DFT results

Compound  Symmetry  System  Theory  Cohesive energy [eV per atom]  observed
V₂GeC MAX phase  -  -  r2SCAN meta-GGA  5.73  -
AlSb  F-43m  -  r2SCAN+rVV10  3.51  cohesive energy = 160 kcal/mol
monoclinic GaTe  C2/m, No. 12  -  r2SCAN meta-GGA  3.00  -
Cs₂Sb (cesium antimonide)  Pnma, No. 62  -  r2SCAN meta-GGA  1.89  -
Cl1 Cr1 O1  Pmmn, No. 59  -  r2SCAN meta-GGA  4.54  -
L21-Ni₂TiAl  -  on the r2SCAN structure  RPA  4.67  -
Ba2 Ge2 O8 Ti1  Cmm2, No. 35  -  r2SCAN meta-GGA  5.71  -
CrB-type NiB  -  on the r2SCAN structure  RPA  5.08  -
Sr  Fm-3m  -  r2SCAN+rVV10  1.94  cohesive energy = 39 kcal/mol (298 K)
α-CsCl  Pm-3m  -  r2SCAN+rVV10  3.39  cohesive energy = 3.23 eV per atom
chalcopyrite CuGaS2  I-42d  -  r2SCAN meta-GGA  3.87  -
orthorhombic Ru₂Si₃  -  -  r2SCAN meta-GGA  5.94  -